Formula & Case & Method & Remark & Transition level below conduction band (+1/-1) [eV] \\
\hline
N on O's site in amorphous InGaZnO4 & at an O site originally bonded to Zn at 1.91 Å, In at 2.09 Å, In at 2.18 Å, In at 2.27 Å & HSE06 & a learned potential made the glass; not checked against measurements, and a related check on crystals missed; the RPA puts such levels lower in energy; one site in one model & 1.49 \\